Simulation summary

MgZn2Se3 (P3m1) by MACE-MPA-0 (machine-learned potential) (remark: without LO-TO splitting) -> top zone-centre optical mode 300 cm-1